Computed values

compound & system & functional & remark & lower limit of lg of the ratio of uptake rates, Mo(110) over hydroxylated SiC, at 250 °C & lower limit of lg of the ratio of uptake rates, Mo(110) over hydroxylated SiC, at 400 °C & lower limit of lg of the ratio of uptake rates, Mo(110) over hydroxylated SiC, at 550 °C & upper-bound log₁₀ uptake-rate ratio, Mo(110)/hydroxylated SiC, at 250 °C & upper-bound log₁₀ uptake-rate ratio, Mo(110)/hydroxylated SiC, at 400 °C & upper-bound log₁₀ uptake-rate ratio, Mo(110)/hydroxylated SiC, at 550 °C \\
\hline
bare Mo(110) versus 4H-SiC(0001), with one OH on each top Si atom & initial uptake of MoO2Cl2 after the inhibitor aniline (100 Pa; a full layer wherever it stays), gas-phase precursor at a pressure of 10 Pa & transition-state theory on r²SCAN+rVV10 (no better than guessing on published processes) & this method missed its lab check on sticking probabilities; first steps on ideal surfaces, not a film's selectivity; the limits are for a further step that takes 1 s or no time; this approach missed its lab check on selectivity; uptake on Mo(110) may be too high; uptake on hydroxylated SiC is rough & 0.9 & -1.4 & -0.9 & 8.4 & 7.8 & 7.3 \\